Cu_Ni at the CSL interface between NiAl(110) and wurtzite AlN(000-1) with N termination of the AlN, one solute atom per 0.93 nm², matched at 8:11 surface cells, rotated by 12.4°, AlN strained by 3.7% and -2.7% by r2SCAN (remark: not checked against measurements; an idealized interface, with no sites tried inside the AlN; the conductor would break within itself first; includes a transfer of charge that parted faces wouldn't have) -> free-surface segregation energy from a substitutional site in bulk NiAl (negative if bound) (solute on the AlN fracture surface) -0.43 eV
reaction of IrH(PF3)4 with HCl to form IrCl(PF3)4 and H2 in the gas phase by ωB97M-V//ωB97X-D3(BJ) (remark: this method missed its lab check on activation energies; a lower saddle may exist) -> activation enthalpy at 298 K (from separated reactants, singlet path) 187.1 kJ/mol
reaction AlH3(N(CH3)3)* → AlH3* + N(CH3)3* on Mo(110) carrying 10.7 preadsorbed O per nm², 1.12 nm² cell by RPBE//rev-vdW-DF2 (remark: the layer has a lower arrangement that the search missed; the layer rearranges into a higher form than its reference, and a lower one may exist; only an estimate, as no saddle converged; further bonds break past the saddle) -> energy of the transition state relative to the gas-phase reactant -0.59 eV
reaction Co(CO)2* → Co(CO)* + CO* on Al/Co-terminated CoAl(110) precovered with 6.6 CO per nm², 0.91 nm² cell by RPBE//rev-vdW-DF2 (remark: this method puts whole depositions too far uphill; the program warned about an electronic state; the layer rearranges into a higher form than its reference, and a lower one may exist) -> reaction energy (each species adsorbed separately) -0.07 eV
Al2SiO5 on GaN(0001), N atom (bonded to 3 Ga at 1.94 to 1.95 Å and 1 Ge at 2.02 Å; bonded to the added Ge; 1.6 Å into the GaN from the interface at the Ga face (0001) of GaN) at a Ga dangling bond (backed by three N) with Ge in place of the Ga (charge 0; 0.6 Å into the GaN from the interface at the Ga face (0001) of GaN) in a stack by r²SCAN ΔSCF on HSE06 geometries (remark: atoms' shifts narrowly missed their lab check; one small model of the interface) -> core-level N 1s binding-energy shift (relative to the same atom without the defect) -0.05 eV
amorphous gallium-zinc oxide (2:1 Ga:Zn), O atom (neighbours Ga at 1.81 Å (which has 4 O), Zn at 1.90 Å (4 O), Zn at 1.90 Å (4 O); 3.13 Å from the defect) at an O vacancy (charge +2; the missing O was bonded to 2 Ga and 2 Zn; nearest metals Ga at 2.1 Å, Zn at 2.2 Å, Ga at 2.4 Å, Ga at 3.5 Å and Zn at 3.5 Å) by LAK on r²SCAN geometries (remark: such values missed their lab check; a learned potential made the glass; includes a lasting rearrangement of the glass) -> quadrupole coupling C_Q of ¹⁷O 3.62 MHz, field-gradient asymmetry η 0.53
amorphous SiO2 with 4.1 OH per nm², band of the symmetric C-H stretch of CH3 bonded to C (2 modes per cell) at the reacting site after the step O-H* + SiMe3(NEt2) → O-SiMe2(NEt2)* + CH4, 1.5 nm² cell by r²SCAN+rVV10 (remark: not checked against measurements; one small patch, and a learned potential made the glass; the product may have lower forms) -> infrared intensity (per cell, field normal to the surface) 11 km/mol
hydroxylated monoclinic HfO2(-111) with 2.3 terminal and 2.3 bridging OH/nm², reaction W(CO)6 → W(CO)5* + CO (neutral ligand's displacement), 1.31 nm² cell by transition-state theory on RPBE//r²SCAN+rVV10 (remark: not checked against measurements; the barrier may be largely the molecule's release from another site) -> log10 of the rate of crossing the barrier in s⁻¹ (from the gas at 1 Torr, per free site, 100 °C) -29.8, log10 of the rate of crossing the barrier in s⁻¹ (from the gas at 1 Torr, per free site, 200 °C) -23.5, log10 of the rate of crossing the barrier in s⁻¹ (from the gas at 1 Torr, per free site, 300 °C) -19.4, log10 of the rate of crossing the barrier in s⁻¹ (from the gas at 1 Torr, per free site, 400 °C) -16.4